magnesium niobium oxide MgNbO3 (No. 161), bands: r2scan, kelvin: 600 by r2SCAN+DMFT on the frontier bands at 600 K, paramagnetic => screened local moment along a single axis in paramagnetic frontier-band DMFT 1 μ_B
K2NbSe3 (C2/m), bands: r2scan, kelvin: 600 by r2SCAN+DMFT on the frontier bands at 600 K, paramagnetic => screened local moment along a single axis in paramagnetic frontier-band DMFT 1 μ_B